r2SCAN on HSE06 geometries gives Ge on Al's site next to N on O's site in alpha-Al2O3 (R-3c) (charge -1, spin 1/2, about C1 symmetry, nucleus: O with 3 Al at 1.79 to 1.91 Å, 2.39 Å from the atom with the most spin) (remark: this charge is never the stable one) a quadrupole coupling eQVzz/h of ¹⁷O of 2.55 MHz and a net spin on the atom (in its Voronoi cell) of 0.097 electrons.
r2SCAN on HSE06 geometries gives the (Zr_Hf–Ta_Hf) defect complex in baddeleyite-type HfO2 (charge 0, spin 1/2, about C1 symmetry, nucleus: O with 1 Ta at 2.01 Å and 2 Hf at 2.08 to 2.13 Å, 2.01 Å from the atom with the most spin) a quadrupole coupling eQVzz/h of ¹⁷O of -1.33 MHz and a net spin on the atom (in its Voronoi cell) of 0.026 electrons.